DFT results

## Zr8Ge8Sb2AsTe5 (No. 35)
DFT (PBEsol) results
shear modulus G: 69 GPa
Young's modulus E: 169 GPa

## FeMn5N2 (No. 65), (010)-oriented surface, slab: large
RPBE results
hydrogen adsorption energy calculated with the RPBE functional: -0.24 eV
nitrogen adsorption energy calculated with the RPBE functional: -0.93 eV
ΔE_H* − ΔE_N* (RPBE): 0.70 eV